Simulation summary

VSn(10-10) surface (space group P6/mmm), 12.5 Å film by HSE06 hybrid DFT => DOS near EF (about ±0.2 eV) 0.452 states/eV per atom
CaLaCo₄Ge₄(101) surface (space group P4/mmm), 11.1 Å film by HSE06 hybrid DFT => DOS near EF (about ±0.2 eV) 0.310 states/eV per atom
UNi₂P₂(100) surface (space group I4/mmm), 3.7 Å film by DFT-LDA => DOS near EF (about ±0.2 eV) 1.849 states/eV per atom, DOS spin polarization near EF 50.29 %, maximum spin magnetic moment on a single atom 1.850 Bohr magnetons
Ti3Nb2C4 (space group C2/m) by HISS => DOS near EF (about ±0.2 eV) 0.256 states/eV per atom
ScHfP2 (space group R-3m), (10-10) surface, 6.4 Å film by r2SCAN+SOC => DOS near EF (about ±0.2 eV) 0.628 states/eV per atom
TiCu2, (10-10) film, about 7 Å thick by DFT-LDA => DOS near EF (about ±0.2 eV) 1.039 states/eV per atom
Ba₂TaO₄(001) surface (space group I4/mmm), 19.9 Å film by MGGAC => DOS near EF (about ±0.2 eV) 0.317 states/eV per atom
BaNi₃(11-20) surface (space group R-3m), 10.2 Å film by DFT (PBEsol) => DOS near EF (about ±0.2 eV) 1.277 states/eV per atom